{"compound": "wurtzite AlN", "space_group": "P63mc", "system": "O on N's site next to S on N's site, charge +1, spin 1/2, about C1 symmetry, nucleus: Al with 4 N at 1.88 to 1.91 Å, 3.25 Å from the atom with the most spin", "method": "r2SCAN on HSE06 geometries", "remark": "this charge is never the stable one", "²⁷Al C_Q [MHz]": -1.51, "integrated spin magnetization in the atom's Voronoi volume [electrons]": 0.010}
{"compound": "α-Al2O3", "space_group": "R-3c, #167", "system": "Zr_Al-Ca_Al complex, charge +2, spin 1, about C1 symmetry, nucleus: Al with 6 O at 1.79 to 2.16 Å, 2.16 Å from the atom with the most spin", "method": "HSE06", "²⁷Al C_Q [MHz]": -7.08, "η_EFG": 0.87, "integrated spin magnetization in the atom's Voronoi volume [electrons]": -0.007, "atomic s spin population ρ_s (PAW sphere) [electrons]": -0.003, "local p-channel spin population (PAW-sphere projection) [electrons]": -0.004, "integrated d spin density inside the atomic PAW sphere [electrons]": -0.001}